Compound; Space group; Theory; Remark; Result
YPt2(111) on a Mo2C(010) substrate; -; r²SCAN+rVV10; -; "work of separation (WoS) 3.84 J m⁻²; minimum atom–atom distance between film and substrate 2.06 Å; contact potential difference V_CPD -0.447 eV"
Cmc21 Cs2Se3(010) on P-4m2 AlInAs2(001) [zincblende (100)]; -; r²SCAN+rVV10; -; "work of separation (WoS) 0.511 J m⁻²; minimum atom–atom distance between film and substrate 2.75 Å; interface dipole Δ -2.65 eV"
InP/InAsP (P fraction 0.125) on InP(001); -; HSE06 + SOC; -; "conduction band offset (InAs0.875P0.125 relative to InP) -0.408 eV; valence band offset (InP relative to InAs0.875P0.125) -0.529 eV; calculated band gap E_g of InP 1.38 eV; calculated band gap E_g of InAs0.875P0.125 0.447 eV"
V2AlC(0001) on a Bi(0001) substrate; -; r²SCAN+rVV10; -; "work of separation (WoS) 1.66 J m⁻²; minimum atom–atom distance between film and substrate 2.68 Å; contact potential difference V_CPD 0.701 eV"
Ga2AsP(112) [zincblende (110)] on a GaSb(110) substrate; -; r²SCAN+rVV10; -; "work of separation (WoS) 0.701 J m⁻²; minimum atom–atom distance between film and substrate 2.38 Å; interface dipole Δ 0.284 eV"
Fm-3m Ir(111) on P-3m1 SrMg2N2(10-11), fit 3; -; r²SCAN+rVV10; this method failed a lab check: work of separation; work of separation (WoS) 1.64 J m⁻²
β-(Al0.125Ga0.875)2O3/β-Al0.5In0.25Ga1.25O3 on β-Al0.5In0.25Ga1.25O3(−201); -; a dielectric-dependent hybrid + SOC; this method failed a lab check: barrier for holes; valence band offset (β-(Al0.125Ga0.875)2O3 relative to β-Al0.5In0.25Ga1.25O3) -0.136 eV
R-3c Al2O3(0001) on P63mc PbI2(0001) [4H polytype]; -; r²SCAN+rVV10; -; "work of separation (WoS) 0.364 J m⁻²; minimum atom–atom distance between film and substrate 2.97 Å; interface dipole Δ 1.02 eV"
TiGa3(112) contact on Rb2S(110); -; r²SCAN+rVV10 with HSE06 band edges; this method failed a lab check: a barrier's change between two metals on one substrate; "n-type barrier height 0.313 eV; p-type barrier height 2.65 eV"
K2PtS2(011) on a Te(10-10) substrate; -; r²SCAN+rVV10; -; "work of separation (WoS) 0.433 J m⁻²; minimum atom–atom distance between film and substrate 3.03 Å; interface dipole Δ -1.51 eV"
In(101) on LiTaO3(10−10); -; r²SCAN+rVV10; -; interfacial distance 2.11 Å
Pnma IrGe(101) on P63mc BeO(10-10); -; r²SCAN+rVV10 with HSE06 band edges; this method failed a lab check: a barrier's change between two metals on one substrate; "n-type barrier height 5.17 eV; p-type barrier height 4.43 eV"
YAg(110) on a ZnRh2O4(110) substrate; -; r²SCAN+rVV10; this method failed a lab check: work of separation; work of separation (WoS) 5.26 J m⁻²
Au3 Li3 Sn2; P-4m2, No. 115; r2SCAN; -; heat of formation -0.43 eV atom⁻¹
Fm-3m PbS(110) on P63/mmc SrIn2P2(10-10); -; r²SCAN+rVV10; -; "work of separation (WoS) 0.585 J m⁻²; minimum atom–atom distance between film and substrate 2.60 Å; interface dipole Δ 0.536 eV"
I4/mmm TiAl3(101) on P-31m CaSb2O6(10-11), fit 3; -; r²SCAN+rVV10; this method failed a lab check: work of separation; work of separation (WoS) 2.75 J m⁻²
K2MgH4(001)/Cu2ZnSnS4(100); -; r²SCAN+rVV10 with HSE06 band edges; -; "valence band offset (K2MgH4 relative to Cu2ZnSnS4) -1.04 eV; conduction band offset (K2MgH4 relative to Cu2ZnSnS4) 2.24 eV"
hexagonal CdSe(11-20) on a RbAlF4(001) substrate; -; r²SCAN+rVV10; -; "work of separation (WoS) 0.153 J m⁻²; minimum atom–atom distance between film and substrate 3.48 Å; interface dipole Δ 0.700 eV"
CaFI/MgPSe3 bilayer; -; r²SCAN+rVV10; -; "interlayer binding energy 10.3 meV Å⁻²; interlayer distance 3.76 Å; interface dipole Δ -0.0302 eV"
monolayer GaTe on Os(0001); -; r²SCAN+rVV10; -; "unrelaxed W_sep 1.24 J m⁻²; interlayer distance 2.53 Å; contact work function 5.50 eV; E_vac(with sheet) − E_vac(without sheet) -1.18 eV"
Al(100) on a BaAu2P4(111) substrate, fit 3; -; r²SCAN+rVV10; -; "minimum atom–atom distance between film and substrate 2.40 Å; interface dipole Δ 0.226 eV"
ZrCoBi(110)/SiC(110) (F-43m); -; r²SCAN+rVV10 with HSE06 band edges; -; "valence band offset (ZrCoBi relative to SiC) 0.821 eV; conduction band offset (ZrCoBi relative to SiC) -0.108 eV"
NiAl(110)/HfS2 monolayer; -; r²SCAN+rVV10 with HSE06 band edges; this method failed a lab check: a barrier's change between two contacts, against spectra; "n-type barrier height 0.283 eV; p-type barrier height 1.77 eV"
Fm-3m Au(100) on P-1 In4Sn3O12(001); -; r²SCAN+rVV10 with HSE06 band edges; this method failed a lab check: a barrier's change between two metals on one substrate; "n-type barrier height 0.293 eV; p-type barrier height 2.49 eV"